First-principles data

## stannite ZnCu2SiTe4
r2SCAN+rVV10 results
density: 5.80 g/cc
decomposition energy (negative if stable): 11 meV atom⁻¹
cohesive energy: 3.30 eV/atom
lab value: density = 5.77 g/cm³ (stannite, 300 K, X-ray)

## TiLuO3 (space group Pnma)
r2SCAN+U results
density: 7.97 g/cc
decomposition energy (negative if stable): -10 meV atom⁻¹

## As4S3 (tetraarsenic trisulfide) (space group P21/m)
r2SCAN+rVV10 results
density: 3.53 g/cc
decomposition energy (negative if stable): 22 meV atom⁻¹
cohesive energy: 3.19 eV/atom
lab value: As4S3 (dimorphite, Pnma): density = 3.6 g/cm³ (calculated from X-ray cell)

## FeO (iron(II) oxide) (space group I-4m2)
r2SCAN+U results
density: 4.98 g/cc
decomposition energy (negative if stable): 69 meV atom⁻¹
lab value: FeO (cubic, Fm-3m): density = 5.7 g/cm³ (298 K)